DFT results

DFT-r2SCAN gives Ni2 O3 (R-3c) an incompressibility of 235 GPa.

DFT-r2SCAN predicts that Cu3 Ni2 Pd4 (C2/m) has an incompressibility of 175 GPa.

DFT-r2SCAN predicts that N1 Nb1 O3 Zr1 (P21) has an incompressibility of 214 GPa.

r2SCAN+rVV10 predicts that NiAs-type VTe has an incompressibility of 69 GPa.

r2SCAN+rVV10 predicts that Co1 Nb4 Si1 Te4 (Ibam) has an incompressibility of 42 GPa.

r2SCAN+U gives Cr1 Mo1 O3 (P2/c) an incompressibility of 208 GPa.

DFT-r2SCAN predicts that Na1 O6 Sr2 Tc1 (P21/c) has an incompressibility of 87 GPa.

r2SCAN+U gives Cr1 Ho1 O4 (I41/amd) an incompressibility of 146 GPa.